Computed values

formula	symmetry	case	functional	remark	result
initially bare β-Si3N4(10-10), then modified (2 N replaced by 3 O: 6.0 per nm²)	-	recoil ejection of SiO3 from the surface, kick along the outward normal to the group SiO3 as a whole with ligands that it shared with its neighbours, which has 1 Si-O and 3 O-Si bonds to the surface and whose Si lies 2.42 Å below the highest atom, 1.32 nm² cell at 0 K	DFT (r2SCAN)	-	length of its Si-O bond to the surface (before the kick) 1.61 Å; mean length of its O-Si bonds to the surface (before the kick) 1.63 Å; mean Si-O bond length within the group (before the kick) 1.63 Å; total Bader charge of the group (before the kick) -1.63 e; Bader charge of the kicked Si (before the kick) 3.24 e; mean Bader charge of the O bonded to it (before the kick) -1.64 e
cubic ordered Mg<sub>0.75</sub>Cd<sub>0.25</sub>Te	P-43m	K substitutional on Cd, atomically ordered alloy	DD-RSH-CAM	spin-orbit coupling matters here, and is left out; not converged with the cell's size; a lower state may be missing; a charge may not be stable; this method missed its lab check	transition level above valence band (+1/0) 0.32 eV; transition level below conduction band (+1/0) 3.04 eV
W monomer on Mo(110) with a quarter of the first-layer atoms replaced by Mg	-	-	r2SCAN+rVV10	the added element's arrangement is assumed	energy change on exchange with a surface atom -2.258 eV
(10-10) surface of LaCl<sub>3</sub>	-	reaction La(Me2amd)2* + Cl* → La vacancy + LaCl(Me2amd)2(g) (Me2amd = N,N'-dimethylacetamidinate) at a top La atom (originally bonded to 8 Cl), lateral cell area of 1.96 nm²	rev-vdW-DF2//r2SCAN+rVV10	not checked against measurements	desorption energy of the etch product 4.21 eV
reaction Ti(CH3)2Cp2(g) + 16 SiH2I2(g) → TiSi2(s) + 2 SiI4(g) + 12 SiI2(g) + 12 CH4(g)	-	-	optB88-vdW//rev-vdW-DF2	this method missed its lab check, putting depositions too far uphill	electronic reaction energy 1.92 eV; reaction free energy with each gas at 1 bar (200 °C) -2.76 eV; reaction free energy with each gas at 1 bar (300 °C) -4.03 eV; reaction free energy with each gas at 1 bar (400 °C) -5.27 eV
reaction AlH(Cp)* → Al(Cp)* + H* on Al/Cu-terminated η2-CuAl(001) (axes b < c < a)	-	-	harmonic transition-state theory on RPBE//rev-vdW-DF2	-	log10 of the forward rate constant in s⁻¹ (200 °C) 10.6; log10 of the forward rate constant in s⁻¹ (300 °C) 11.1; log10 of the forward rate constant in s⁻¹ (400 °C) 11.3; log10 of the backward rate constant in s⁻¹ (300 °C, per site at unit coverages) 11.2
Al(N(CH<sub>3</sub>)<sub>2</sub>)2Cl* decomposition to Al(N(CH<sub>3</sub>)<sub>2</sub>)Cl* and N(CH<sub>3</sub>)<sub>2</sub>* on the Al-terminated (10-11) surface of Ni<sub>2</sub>Al<sub>3</sub>	-	-	harmonic transition-state theory on rev-vdW-DF2	this method missed its lab check on barriers	log10 of the forward rate constant in s⁻¹ (200 °C) 4.1; log10 of the forward rate constant in s⁻¹ (300 °C) 5.7; log10 of the forward rate constant in s⁻¹ (400 °C) 6.9; log10 of the backward rate constant in s⁻¹ (300 °C, per site at unit coverages) 6.6; log10 of the reaction probability per collision from the gas (300 °C) 0.0
zinc-blende Si<sub>0.5</sub>Ge<sub>0.5</sub>	-	Mn at an interstitial site, an ordered alloy, charge 0, spin 3/2, about C3v symmetry, nucleus: Si with 4 Ge at 2.38 to 2.40 Å, 4.64 Å from the atom with the most spin, mean of 3 alike	r2SCAN on HSE06 geometries	the ground state is unsure	net spin on the atom (in its Voronoi cell) 0.000 electrons
single Al atom adsorbed at an A-type, square-microfaceted step of Zr(0001)	-	-	transition-state theory on RPBE with PBEsol's prefactor	the same calculation in r2SCAN+rVV10 missed its lab check on barriers; the program warned about an electronic state; the slab's magnetism may be an artefact	rate per path of hopping on the terrace (25 °C) 3.5e+10 s⁻¹; rate per path of hopping on the terrace (100 °C) 8.9e+10 s⁻¹
CH<sub>3</sub>CH<sub>2</sub>I* → CH<sub>2</sub>CH<sub>2</sub>I* + H* on Ir(111) precovered with 2.9 PF<sub>3</sub>/nm²	-	simulation cell of 1.03 nm² in the surface plane	optB88-vdW//rev-vdW-DF2	the same calculation in rev-vdW-DF2 missed its lab check on clean surfaces' barriers	activation barrier from the adsorbed reactant 1.21 eV; reverse activation barrier from the separately adsorbed products 0.99 eV; energy of the transition state less that on the clean surface, both relative to the gas 0.76 eV
solid Ti(C12H28N2Si2)2 (C12H28N2Si2 has SMILES C[Si](C)(C)[N-]C1CCCCC1[N-][Si](C)(C)C)	-	molecular crystal, space group P31, 3 formula units per primitive cell, hypothetical packing copied from the Zr analogue	rev-vdW-DF2	-	density 1.118 g/cm³; lattice constant a 10.241 Å; lattice constant c 27.514 Å
rutile TiO<sub>2</sub>	-	Re substitutional on Ti, net magnetization 1 μB (q = +2), 2 μB (q = +1), metastable geometry for q = +1	hybrid DFT (HSE06)	depends on the cell's size; from an extrapolated curve; such barriers missed their lab check, and real ones can be far lower	classical capture barrier from the configuration-coordinate curves (electron capture at charge +2) 0.05 eV